Computed values

Calculations on Au2PbCO in Amm2 with PBEsol (remark: doubtful) yield a ρ_calc of 12.40 g/cc, an average nearest-neighbor distance ⟨dNN⟩ of 2.076 Å, a lattice parameter along the a axis of 10.66 Å, a unit cell dimension b of 2.694 Å, a lattice parameter c of 11.74 Å and an avg. NN distance at the Pb site (9 neighbors) of 3.039 Å.

Calculations on hexagonal close-packed palladium with PBEsol yield a ρ_calc of 12.05 g/cc, an average nearest-neighbor distance ⟨dNN⟩ of 2.723 Å, a lattice parameter along the a axis of 2.723 Å, a lattice parameter c of 4.567 Å and an avg. NN distance at the Pd site (12 neighbors) of 2.748 Å. In the lab, Pd (Fm-3m) shows a density of 12 g/cm³ (near STP).